Calculated properties

hydroxyl-terminated wurtzite ZnO(0001) with bridging OH at a surface density of 5.6 nm⁻², C atom (bonded to 3 H and N; C-N 1.46 Å; one of 4 alike) of intact adsorbed Hf(NMe2)4, coverage = 0.92/nm2 by HSE06 ΔSCF on r²SCAN+rVV10 geometries (remark: not checked against measurements; the slab has an unscreened polarization field; a bond of the surface opens) => core-level C 1s binding-energy shift relative to C bonded to 3 H and N in gaseous Hf(NMe2)4, a mean over 8 such atoms -2.39 eV
bare Si(100) in the p(2×2) buckled-dimer reconstruction, C atom (in C5H5; bonded to H and 2 C, and to Si of the surface; one of 2 alike) of the adsorbed product of the step MgCp2 → Mg(C5H5)* + C5H5*, coverage = 0.85/nm2 by HSE06 ΔSCF on r²SCAN+rVV10 geometries (remark: not checked against measurements; the product may have lower forms; less sure, as electrons probably drifted into a level that the hole pulls down) => C 1s binding energy shift relative to C bonded to H, 2 C and Mg in gas-phase MgCp2 0.10 eV